{"formula": "tetragonal HfZr3Rh4", "sg": "P4/mmm, #123", "xc": "r2SCAN", "absorption of a small sphere in water (400 to 700 nm) [μm²/μm³]": 19, "absorption of a small sphere in water (700 to 1350 nm) [μm²/μm³]": 6.2}
{"formula": "monoclinic NiPtS4", "sg": "C2/m, #12", "xc": "r2SCAN+rVV10", "absorption of a small sphere in water (400 to 700 nm) [μm²/μm³]": 13, "absorption of a small sphere in water (700 to 1350 nm) [μm²/μm³]": 4.1}
{"formula": "orthorhombic SrPd2Sb", "sg": "Pnma, #62", "xc": "r2SCAN", "absorption of a small sphere in water (400 to 700 nm) [μm²/μm³]": 16, "absorption of a small sphere in water (700 to 1350 nm) [μm²/μm³]": 5.3}
{"formula": "orthorhombic CaY2Cu2AgIn3", "sg": "Amm2, #38", "xc": "r2SCAN", "absorption of a small sphere in water (400 to 700 nm) [μm²/μm³]": 17, "absorption of a small sphere in water (700 to 1350 nm) [μm²/μm³]": 5.0}
{"formula": "tetragonal Sr2Pd4Ge3As", "sg": "P-4m2, #115", "xc": "r2SCAN", "absorption of a small sphere in water (400 to 700 nm) [μm²/μm³]": 34, "absorption of a small sphere in water (700 to 1350 nm) [μm²/μm³]": 4.2}
{"formula": "orthorhombic Zr3Pd4P4", "sg": "Immm, #71", "xc": "r2SCAN", "absorption of a small sphere in water (400 to 700 nm) [μm²/μm³]": 13, "absorption of a small sphere in water (700 to 1350 nm) [μm²/μm³]": 5.2}
{"formula": "orthorhombic CaAuZn2", "sg": "Cmcm, #63", "xc": "r2SCAN", "absorption of a small sphere in water (400 to 700 nm) [μm²/μm³]": 24, "absorption of a small sphere in water (700 to 1350 nm) [μm²/μm³]": 3.0}
{"formula": "monoclinic Tl2RhF8", "sg": "C2/m, #12", "xc": "r2SCAN", "absorption of a small sphere in water (400 to 700 nm) [μm²/μm³]": 15, "absorption of a small sphere in water (700 to 1350 nm) [μm²/μm³]": 10}